DFT results

| formula | case | functional | remark | result |
|---|---|---|---|---|
| shorted metal-ferroelectric-metal structure of Pca2_1 Hf₀.₅Zr₀.₅O₂(001) with Mo(110) as top and bottom electrodes | 8 cation planes thick, ordered alloy, bcc Mo strained to fit the film, abrupt single-domain model, polarization counted from cubic fluorite, with 1/2 H added for each outermost cation at its top interface, polarized away from the top interface | PBEsol with a finer k-mesh on r2SCAN+rVV10 geometries | not checked against measurements; includes any change in the interface's reconstruction | energy change from the stoichiometric interface (relative to H2 at 0 K, uncorrected) -0.50 eV per H added |
| zincblende Ge₀.₅Si₀.₅ | zirconium replacing silicon | r2SCAN meta-GGA | - | nearest-neighbor Zr-Ge distance (charge state 0) 2.55 Å; off-centre displacement of the Zr atom at charge 0 1.08 Å |
| dissociation of adsorbed CC(O)CCO into 2 adsorbed CCO on Mo(321) | - | optB88-vdW//rev-vdW-DF2 | not checked against measurements | reaction energy E_rxn, non-interacting separate adsorbates -0.37 eV |
| isomerization of cyclic C(CCH₂)CCCHCH(ads) to CH₂CC(C)CHCHC(ads) over Ni/Si-terminated NiSi (111) | - | r2SCAN+rVV10//rev-vdW-DF2 | the same calculation in rev-vdW-DF2 missed its lab check; the surface itself rearranges; the barrier may be too low, as DFT didn't follow the whole path; a much lower path may exist | activation energy from the adsorbed reactant 2.14 eV |
| tetragonal (P42/nmc) Hf₀.₅Zr₀.₅O₂:La,F with La at a cation-site fraction of 12.5% and F at an anion-site fraction of 6.25% | stress-free, one quasi-random Hf14Zr14La4O60F4 cell | r2SCAN meta-GGA | not checked against measurements; the tetragonal cell is distorted, and is tetragonal only on average | shortest cell edge in the pseudocubic setting 5.195 Å; pseudocubic lattice parameter bpc, with apc ≤ bpc ≤ cpc 5.202 Å; longest cell edge in the pseudocubic setting 5.257 Å |
| hydroxylated monoclinic ZrO₂(1̄11) facet bearing 4.5 bridging OH groups per square nanometer | tricarbonyl(trimethylenemethane)ruthenium adsorbed on a full inhibitor layer of butanal (bound by butanal + H* → C4H9O*; 3.0 per nm²), 1.33 nm² cell, gas at 10 Pa | transition-state theory on r2SCAN+rVV10 | not checked against measurements; with estimated vibrations | log10 of the equilibrium fractional coverage by the intact molecule at 250 °C, ignoring reactions -8.8 |
| gas-phase reaction Se(SiMe3)2 + H2O → Se(SiMe3)(OH) + SiHMe3 | - | transition-state theory on ωB97M-V//PBE0-D3(BJ) | not checked against measurements; the barrier from the reactants' complex may be much higher | log10 of the effective first-order rate constant in s⁻¹ for 100 Pa of coreactant at 200 °C -41.0; log10 of the effective first-order rate constant in s⁻¹ for 100 Pa of coreactant at 300 °C -33.2; log10 of the effective first-order rate constant in s⁻¹ for 100 Pa of coreactant at 400 °C -27.8 |
| SiH₃OC(CH₃)(CHC(CH₃)(O))* → SiH₂OC(CH₃)(CHC(CH₃)(O))* + H* on the Ru/Si-terminated (110) surface of CsCl-type RuSi | - | r2SCAN+rVV10//rev-vdW-DF2 | the same calculation in rev-vdW-DF2 missed its lab check; it probably has a faster way to split | apparent activation barrier, referenced to the gas-phase reactant -2.06 eV |